DFT results

rev-vdW-DF2 gives I* on Ru(0001) with 4.9 pre-adsorbed I* per nm² (cell cross-section 1.02 nm^2) an adsorbate net charge from Bader charge analysis of -0.18 e, a ΔWF on adsorption of 0.07 eV and a harmonic ν_max of the adsorbate of 128 1/cm.
rev-vdW-DF2 gives single I atom adsorbed on θ-CuAl2(001) (Al termination) bearing 21.9 preadsorbed Cu per nm² (cell cross-section 1.46 nm^2) (remark: the surface itself rearranges; the layer rearranges into a lower form than its reference; the layer is metastable) an adsorbate net charge from Bader charge analysis of -0.28 e, a ΔWF on adsorption of 0.13 eV and a harmonic ν_max of the adsorbate of 116 1/cm.
rev-vdW-DF2 predicts that SiH2OC(CH3)(CHC(CH3)(O))* on Rh(100) (remark: some starts fell apart, so it may be short-lived) has an adsorbate net charge from Bader charge analysis of -0.11 e, an adsorption-induced work function change at a coverage of one adsorbate per 1.16 nm² of -0.64 eV and a harmonic ν_max of the adsorbate of 3057 1/cm.
r2SCAN+rVV10 predicts that tris(silyl)amine on bare AlN(10-10) (molecularly adsorbed at 1.08 per nm²) (remark: at best metastable, as a reacted form is lower in r2SCAN+rVV10) has a Q_Bader(adsorbate), net of -0.12 e and a shift in the local vacuum level above the surface upon adsorption of -0.63 eV.
r2SCAN+rVV10 predicts that acetylacetone (enol) adsorbed on bare zinc-blende ZnS(110) (molecularly adsorbed at 0.82 per nm²) has a Q_Bader(adsorbate), net of 0.03 e and a shift in the local vacuum level above the surface upon adsorption of -1.41 eV.
rev-vdW-DF2 predicts that the SiHI2 adsorbate on the silicon-terminated (111) face of NiSi2 already covered by 15.6 additional silicon atoms per square nanometer (cell cross-section 1.15 nm^2) (remark: the surface itself rearranges; the layer rearranges into a lower form than its reference) has an adsorbate net charge from Bader charge analysis of -0.13 e, a ΔWF on adsorption of -0.25 eV and a harmonic ν_max of the adsorbate of 2145 1/cm.
rev-vdW-DF2 gives Mo((CH3)3CN)2Cl2 adsorbed on Mo(110) precovered with 9.1 NH per nm² (cell cross-section 1.75 nm^2) (remark: the layer rearranges into a higher form than its reference, and a lower one may exist; the layer has a lower arrangement that the search missed) an adsorbate net charge from Bader charge analysis of -1.64 e, a ΔWF on adsorption of 0.29 eV and a harmonic ν_max of the adsorbate of 3058 1/cm.
rev-vdW-DF2 predicts that N2H4 on Ir(211) at an initial Cp coverage of 1.6 nm⁻² (cell cross-section 1.82 nm^2) has an adsorbate net charge from Bader charge analysis of 0.25 e, a ΔWF on adsorption of -0.64 eV and a harmonic ν_max of the adsorbate of 3401 1/cm.
rev-vdW-DF2 predicts that Ti(CH3)Cl3 adsorbed on Al-terminated γ-TiAl(110) precovered with 8.8 H per nm² (1.37 nm² cell) has an adsorbate net charge from Bader charge analysis of -1.72 e, a ΔWF on adsorption of 0.55 eV and a harmonic ν_max of the adsorbate of 3003 1/cm.
r2SCAN+rVV10 gives ZnEt2 adsorbed on GaAs(110), with one OH on each top Ga and one H on each top As (molecularly adsorbed at 0.74 per nm²) (remark: the surface is metastable, as it has a lower form) a Q_Bader(adsorbate), net of -0.03 e and a shift in the local vacuum level above the surface upon adsorption of 0.11 eV.
rev-vdW-DF2 predicts that Al(CH3CH(CH2)CH3)3 adsorbed on Al-terminated RuAl(100) precovered with 1.2 dmbd per nm² (1.61 nm² cell, dmbd: 2,3-dimethylbutadiene) has an adsorbate net charge from Bader charge analysis of -0.15 e, a ΔWF on adsorption of -0.09 eV and a harmonic ν_max of the adsorbate of 3003 1/cm.
rev-vdW-DF2 predicts that an atomic Cl adsorbate on the Si termination of NbSi2(10-12) after preadsorption of N(CH3)2 to a surface density of 3.9 per nm² (cell cross-section 1.53 nm^2) (remark: the surface itself rearranges) has an adsorbate net charge from Bader charge analysis of -0.65 e, a ΔWF on adsorption of 0.02 eV and a harmonic ν_max of the adsorbate of 238 1/cm.
rev-vdW-DF2 gives SiH3Cl on CH2CHCH2-covered, Si-terminated CoSi2(111) (CH2CHCH2 coverage 6.3 nm⁻²) (cell cross-section 1.12 nm^2) (remark: the surface itself rearranges; the search may have missed a lower arrangement of the layer) an adsorbate net charge from Bader charge analysis of 0.00 e, a ΔWF on adsorption of -0.14 eV and a harmonic ν_max of the adsorbate of 2206 1/cm.
rev-vdW-DF2 gives SiH3SiH2SiH2 adsorbed on Ru/Si-terminated CsCl-type RuSi(110) precovered with 2.1 tmm per nm² (0.97 nm² cell, tmm: trimethylenemethane) (remark: the surface itself rearranges; an adsorbate has partly split) an adsorbate net charge from Bader charge analysis of 0.58 e, a ΔWF on adsorption of 0.18 eV and a harmonic ν_max of the adsorbate of 2100 1/cm.
rev-vdW-DF2 predicts that Cl on tetragonal MoSi2(112), Si-terminated and precovered with 4.0 PF3 fragments/nm² (cell cross-section 1.24 nm^2) (remark: the surface itself rearranges; the layer rearranges into a lower form than its reference; an adsorbed state may be short-lived; the layer has a lower arrangement that the search missed; the search may have missed a lower arrangement of the layer) has an adsorbate net charge from Bader charge analysis of -0.72 e, a ΔWF on adsorption of -0.05 eV and a harmonic ν_max of the adsorbate of 311 1/cm.
rev-vdW-DF2 gives Al(CH2CHCH2) adsorbed on Al-terminated NiAl(100) (remark: some starts fell apart, so it may be short-lived) an adsorbate net charge from Bader charge analysis of -1.88 e, an adsorption-induced work function change at a coverage of one adsorbate per 1.0 nm² of -0.15 eV and a harmonic ν_max of the adsorbate of 2943 1/cm.